Formula & Case & Theory & Remark & Result \\
\hline
amorphous In-Zn oxide (In:Zn = 5:1) & In atom (with a share of the trapped electrons; neighbours O at 2.06, 2.22, 2.23 and 2.37 Å; nearest metal In at 2.93 Å; 1.95 Å from the defect) at an O vacancy holding one H (charge -1; as H on metal; the missing O was bonded to 3 In; nearest metals In at 1.7 Å, In at 1.9 Å, In at 2.3 Å, Zn at 3.0 Å and In at 3.8 Å) & r²SCAN ΔSCF & not checked against measurements; a learned potential made the glass; it may ionize in a larger cell; metals trap two of the electrons, and in HSE06 such forms are almost never as stable as charge +1; without the cell's charged background, about 0.2 eV higher per unit of positive charge & In 3d chemical shift in binding energy, referenced to the average of all In sites in the defect-free film -0.45 eV \\
amorphous phase of InGaZnO$_4$ (3 K/ps quench) & nearest metal to an H on metal at an O vacancy holding two H (charge 0) & LAK ΔSCF on r²SCAN geometries & not checked against measurements; a learned potential made the glass; some sites include a lasting rearrangement of the glass & In 3d core-level binding energy shift relative to the In average in the defect-free film (maximum over 7 sites where the atom is In) 0.52 eV; intersite spread in the chemical shift of the In 3d photoelectron binding energy (1σ, restricted to the 7 sites where that atom is In) 0.32 eV \\